Calculated properties

When SiO2 (amorphous) is measured, the mean surface energy is 0.259 J/m² (296 K, surface in air, HF solution calorimetry). When SiO2 (010) in Cc, monoclinic (13.2 Å thick layer) is calculated with Vashishta (force field), the surface energy per unit area is 0.21 J/m^2. When ordered KCl0.6Br0.4 (100) in C2/m, monoclinic (19.9 Å thick layer) is calculated with PET-MAD-S 1.6 (machine-learned potential), the surface energy per unit area is 0.37 J/m^2. We ran PW91 on AlY2Si2 (100) in Immm, orthorhombic (4.1 Å thick layer) (remark: doubtful: it includes the strain energy of another functional's geometry) and found that its surface energy per unit area is 1.25 J/m^2. Measurements on HfC (phase not stated) find a mean surface energy of 2.13 J/m² (1723 K, multiphase equilibrium). When rock salt HfC (001) in Fm-3m, cubic (4.6 Å thick layer) is calculated with DFT-PBE (remark: doubtful: it includes the strain energy of another functional's geometry), the surface energy per unit area is 1.85 J/m^2. We ran DFT-PBE on the (11-20) surface of HgZnS2 in R3m (4.0 Å film) and found that its surface energy per unit area is 0.17 J/m^2. We ran DFT-PBE on CuAu-type BiLi (110) (9.4 Å thick layer) (remark: doubtful: it includes the strain energy of another functional's geometry) and found that its surface energy per unit area is 0.39 J/m^2. We ran SevenNet-l3i5 (machine-learned potential) on Cu5Ni (100) in C2/m, monoclinic (18.4 Å thick layer) and found that its surface energy per unit area is 1.24 J/m^2. We ran DFT-r2SCAN on the (010) surface of AlBN2 in Cm (4.0 Å film) and found that its surface energy per unit area is 2.81 J/m^2. When WHfO4 (100) in Pmn21, orthorhombic (7.6 Å thick layer) is calculated with DFT-PBE, the surface energy per unit area is 1.29 J/m^2. When the (001) surface of PtSiS in P213 (5.8 Å film) is calculated with vdW-DF-cx (remark: doubtful: it includes the strain energy of another functional's geometry), the surface energy per unit area is 0.72 J/m^2. We ran RPBE on the (11-20) surface of InGaTe2 in R-3m (6.3 Å film) and found that its surface energy per unit area is 0.19 J/m^2. When the (010) surface of SrCaSi in Pnma (4.9 Å film) is calculated with DFT-PBEsol, the surface energy per unit area is 0.60 J/m^2.